DFT results

Q: What does HSE06 ΔSCF on r2SCAN+rVV10 geometries give for a surface Hf atom (bonded to 5 F and O, and to N of the adsorbate; 0.7 Å below the adsorbate-free surface's top heavy atom) beside intact adsorbed ZrCp(NMe2)3 on F-terminated m-HfO2(-111) (18.3 F nm⁻²) (coverage 0.76 × 10¹⁴ cm⁻²) (remark: its lab check passed, but had no case like this; the surface is metastable, as it has a lower form; partly dissociated, with a bond stretched by over 18%; its calibration, in a metal, may not carry over; a bond of the surface opens; less sure, as electrons probably drifted into a level that the hole pulls down; less sure for a transition metal in a compound)?
A: The Hf 4f7/2 core-level binding energy (CLBE, from the surface's pre-adsorption vacuum level, aligned to one measured peak) is 25.53 eV.